| compound | symmetry | system | method | remark | vacuum work function [eV] |
|---|---|---|---|---|---|
| CsMo3Te3 | - | slab cut parallel to the (10-10) plane, ~9 Å thick, outermost Cs replaced by Na | PBEsol | doubtful | 3.8 |
| LaVN2 | #152 | (10-10)-oriented surface, 11.2 Å thick layer | r2SCAN | doubtful | 3.1 |
| Rb3As2 | C2/c | (110) surface, 6.3 Å film | N12 | - | 1.5 |
| V7Mo2 | #12 | (100)-oriented surface, 9.0 Å thick layer | r²SCAN+D3(BJ)-ATM | - | 3.8 |
| LaRhPdP2 | - | slab cut parallel to the (100) plane, ca. 8 Å thick, in the ordered crystal's own setting, outermost La sites occupied by Nd | PBEsol | - | 4.2 |
| MoPt3Ni3 | #176 | (0001)-oriented surface, 8.6 Å thick layer | PBEsol | - | 5.4 |
| TiTa2W2Mo4 | #12 | (100)-oriented surface, 6.4 Å thick layer | PBEsol | - | 4.4 |
| Fe2GeSi | #123 | (110)-oriented surface, 3.9 Å thick layer | HSE06 | doubtful | 4.6 |
| Ni2Sn | #194 | (11-20)-oriented surface, 8.5 Å thick layer | r2SCAN | - | 4.7 |
| BaCuMnSe3 | #63 | (110)-oriented surface, 7.6 Å thick layer | r²SCAN+rVV10 | - | 4.3 |
| Ba6NO3F2 | #12 | (010)-oriented surface, 5.9 Å thick layer | PBEsol | - | 2.0 |
| Hf2TaS3Te3 | - | P substitutional on Te (site 2 of 3) in a sheet, substitution level 1/9 | r2SCAN | - | 4.8 |